Computed values

Rb2CuCl2F4 [I4/mmm] | r²SCAN shifted to the HSE06 gap | refractive index at 589 nm (across c): 1.59 | refractive index at 589 nm (along c): 2.45
KCu2F5 [C2/c] | r²SCAN shifted to the HSE06 gap | refractive index at 589 nm (at 22° from c): 1.47 | refractive index at 589 nm (along b): 1.56 | refractive index at 589 nm (at 59° from a): 1.58
Mg2In3VS8 [R-3m] | r²SCAN shifted to the HSE06 gap | refractive index at 589 nm (across c): 2.48 | refractive index at 589 nm (along c): 2.56
C26H18N8O6 [P-1] | r²SCAN+rVV10 shifted to the HSE06 gap | refractive index at 589 nm (at 39° from a): 0.69 | refractive index at 589 nm (at 48° from c): 2.06 | refractive index at 589 nm (at 43° from c): 2.09